DFT results

According to PBE, a (100) slab of pyrite-type palladium diselenide (12.4 Å film) has a surface energy of 0.21 J/m2.
At the MACE-MPA-0 (machine-learned potential) level, a (11$\bar{2}$0) slab of AgCuAl$_3$ in P3m1, no. 156 (8.4 Å film) shows a surface energy of 0.82 J/m2.
According to PBEsol, the (001) surface of TiGeSi in C2/c (6.5 Å film) has a surface energy of 1.93 J/m2.
According to MACE-MPA-0 (machine-learned potential), a (001) slab of epsilon-cobalt monosilicide (6.7 Å film) has a surface energy of 1.98 J/m2.
According to MACE-MPA-0 (machine-learned potential), a (010) slab of Ru$_2$PtNi in Cm, no. 8 (4.0 Å film) has a surface energy of 2.42 J/m2.
At the MACE-MPA-0 (machine-learned potential) level, a (110) slab of LiTiO$_2$ in P4/mmm, no. 123 (10.5 Å film) shows a surface energy of 0.47 J/m2.
According to LDA, a (100) slab of YVAs$_4$ in Pmn2$_1$, no. 31 (7.1 Å film) has a surface energy of 1.04 J/m2.
At the LDA level, a (110) slab of bcc iron (17.7 Å film) (remark: doubtful: it includes the strain energy of another functional's geometry) shows a surface energy of 3.30 J/m2. In experiments on Fe (bcc, Im-3m), the mean surface energy is 2.1 J/m².
At the PBE level, the (111) surface of fluorite-type CoSi2 in Fm-3m (12.4 Å film) shows a surface energy of 1.44 J/m2.
At the PBE level, a (11$\bar{2}$0) slab of Ga$_2$Al$_2$N$_3$P in P3m1, no. 156 (5.0 Å film) shows a surface energy of 1.05 J/m2.
According to PBE+D3, a (111) slab of antifluorite lithium selenide (3.4 Å film) has a surface energy of 0.51 J/m2.
According to AM05, a (11$\bar{2}$0) slab of CoAgAl$_4$ in R$\bar{3}$m, no. 166 (4.1 Å film) (remark: doubtful: it includes the strain energy of another functional's geometry) has a surface energy of 1.40 J/m2.
According to PBE, the (101) surface of theta-Al2Cu in I4/mcm (11.3 Å film) (remark: doubtful: it includes the strain energy of another functional's geometry) has a surface energy of 1.12 J/m2.
At the PET-OMAD-S (machine-learned potential) level, a (001) slab of KSbS$_2$ in C2/c, no. 15 (5.8 Å film) shows a surface energy of 0.18 J/m2.
At the PBEsol level, the (11-20) surface of SrAlSi in P-6m2 (10.6 Å film) shows a surface energy of 1.03 J/m2.
At the PBE+D3(BJ) level, the (100) surface of LaAgOS in P4/nmm (16.4 Å film) (remark: doubtful: it includes the strain energy of another functional's geometry) shows a surface energy of 1.13 J/m2.
At the LDA level, a (11$\bar{2}$0) slab of nickel monoaluminide (NiAl) in R$\bar{3}$m, no. 166 (6.8 Å film) (remark: doubtful: it includes the strain energy of another functional's geometry) shows a surface energy of 2.09 J/m2.
At the PBE level, a (11$\bar{2}$0) slab of Cd$_5$S$_3$Se$_2$ in R3m, no. 160 (6.4 Å film) shows a surface energy of 0.33 J/m2.
At the r²SCAN level, a (0001) slab of hcp palladium in P6$_3$/mmc, no. 194 (6.8 Å film) (remark: doubtful: it includes the strain energy of another functional's geometry) shows a surface energy of 1.40 J/m2. In the lab, Pd (fcc, Fm-3m) shows a mean surface energy of 2.1 J/m².
According to PET-OMAD-S+D3(BJ) (machine-learned potential), a (100) slab of silica (SiO$_2$) in P2$_1$, no. 4 (8.7 Å film) has a surface energy of 1.26 J/m2. As measured, SiO2 (amorphous) has a mean surface energy of 0.26 J/m² (296 K, total surface energy (enthalpy), heat of solution).
At the MACE-MPA-0 (machine-learned potential) level, a (010) slab of FeCoB in Pbcm, no. 57 (10.1 Å film) shows a surface energy of 3.25 J/m2.
According to PBE, the (100) surface of ZrTiSi2 in Pmn21 (5.6 Å film) (remark: doubtful: it includes the strain energy of another functional's geometry) has a surface energy of 1.89 J/m2.
At the r²SCAN level, a (010) slab of cesium peroxide (CsO) in Immm, no. 71 (6.4 Å film) shows a surface energy of 0.20 J/m2.
At the PBE level, the (010) surface of Au2O3 in Fdd2 (6.4 Å film) (remark: doubtful: it includes the strain energy of another functional's geometry) shows a surface energy of 1.32 J/m2.